Computed values

Compound	Space group	Case	Method	Remark	Result
monoclinic GeP	C2/m	-	rev-vdW-DF2	-	reciprocal of the direction-averaged inverse hole effective mass 0.283 m₀
CoSi2	-	film with its surfaces parallel to the (110) planes, t ≈ 10 Å, outermost Co atoms replaced with Ni	GGA-PBE	-	D(E) averaged from about 0.2 eV below to about 0.2 eV above E_F 0.452 states/eV per atom; near-E_F spin polarization -14.64 %; maximum local spin moment 0.262 μB
(100)-oriented orthorhombic ZnMgF4 surface	Cmmm, no. 65	t_film = 12.9 Å	PBE+U	doubtful: it includes the strain energy of another functional's geometry	surface energy σ 0.4 J/m²
CoNi2Si6	P-3m1	(11-20) surface, 5.7 Å film	GGA-PBE	-	vacuum work function 4.9 eV
trigonal ZnHg2Cd3Te6	P3m1, no. 156	In_{Hg} center (site 2 of 2), with 25% indium	HSE06+D3(BJ)	doubtful: the moment doesn't fit the electron count, so bands are partly filled on this k-mesh	calculated HOMO-LUMO energy gap ΔE_HL 0.000 eV; total magnetization of the cell 0.777 μB; maximum local spin moment 0.165 μB
orthorhombic Ti2SrBaO6	Amm2, no. 38	-	MACE-MPA-0 (machine-learned potential)	-	mean atomic volume 13 Å³ per atom
(001)-oriented orthorhombic Bi2Li9Sb surface	Immm, no. 71	t_film = 21.0 Å	r2SCAN+D3(BJ)	-	surface energy σ 0.8 J/m²
Ag3In2Sn	P4/mmm	-	r²SCAN	-	D(E) averaged from about 0.4 eV below to about 0.4 eV above E_F 0.323 states/eV per atom
C14 ZrMn2	P63/mmc	-	AM05	-	total magnetic moment per atom 0.3 μB per atom
(001)-oriented cubic AlNi surface	P2_13, no. 198	t_film = 11.6 Å	r²SCAN	doubtful: it includes the strain energy of another functional's geometry	surface energy σ 2.0 J/m²
(110)-oriented tetragonal InRbS2 surface	I-42d, no. 122	t_film = 10.4 Å	vdW-DF-C09	-	CBM depth below vacuum 2.8 eV
Pt2SSe2Te	Cm	-	PET-MAD-S 1.6 (machine-learned potential)	-	mean atomic volume 23 Å³ per atom
RuNiSi	Pm	neutral Si vacancy (site 2 of 4), 24-atom cell, from the pure elements	r²SCAN	doubtful: it includes the strain energy of another functional's geometry	E_form 2.6 eV
tetragonal Sn2GeC	P-4m2, no. 115	-	PET-OMAD-S (machine-learned potential)	-	frequency of the highest optical mode at Γ in the computed cell 488.2 1/cm; energy of mixing ΔE_mix (reference states: SnGe and SnC, both in space group F-43m) 192.3 meV/atom
(11-20)-oriented rhombohedral Sn2SeTe surface	R-3m, no. 166	t_film = 8.8 Å	GGA-PBE	-	E_vac − E_VBM 4.6 eV
Fe2Ni2Tl2Te3S	C2	-	GGA-PBEsol	not the ground state	E_f -0.2 eV atom⁻¹
monoclinic SnGeSi10	Cm, no. 8	V_{Si}⁰ center (site 2 of 6), 36-atom cell, chemical potentials of the pure elements	GGA-PBE	doubtful	E_form 2.1 eV
TaW2	Fmmm	neutral Ta vacancy, under -1.2% of biaxial strain in the (001) plane ({110} on the underlying cubic axes), 36-atom cell, Ta-rich	SevenNet-l3i5 (machine-learned potential)	-	E_form 3.2 eV
GeS	-	Sb_{Ge} center in a sheet, with 5.56% antimony	GGA-PBE	doubtful	vacuum work function 3.8 eV
tetragonal ZnLiPSe4	I-4, no. 82	-	r²SCAN	-	effective mass of electrons 0.98 m₀
(100)-oriented orthorhombic Si2CN4 surface	Aea2, no. 41	t_film = 8.3 Å	PBE0@PBE	-	E_vac − E_VBM 7.8 eV
anhydrite (CaSO4)	Cmcm, no. 63	V_{O}⁰ center (site 1 of 2), cell size N_atoms = 48	r²SCAN	-	mean outward displacement of first-shell atoms from the defect site -0.160 angstrom; largest displacement of a host atom 0.168 angstrom
monoclinic YCl3	C2/m, no. 12	2D slab, layer number N = 1	r2SCAN+D3(BJ)	-	reciprocal of the direction-averaged inverse hole effective mass 2.945 m₀
tetragonal TaRb3O8	I-42m, no. 121	-	LDA	-	C44 11.68 GPa; Poisson's ratio (Hill) 0.316; polycrystalline longitudinal elastic wave velocity v_l 3.642 km s⁻¹; transverse elastic wave velocity in the polycrystal 1.890 km s⁻¹; Debye temperature Θ_D from the average sound velocity 253.7 K